Computed values

According to r2SCAN+rVV10, an O vacancy near the interface of amorphous SiO2 on monolayer MoS2 (8.0 Å into the amorphous SiO2 from interface 1, total charge 0, reaction: Si-Si + a free H atom → Si• + H-Si, or a bridge of H) (remark: one path at one site in one model; may include a change elsewhere in the stack; not checked against measurements) has an energy of the transition state relative to the neutral site alone and a free H atom of -0.07 eV and an energy of the final state relative to the neutral site alone and a free H atom of -1.69 eV.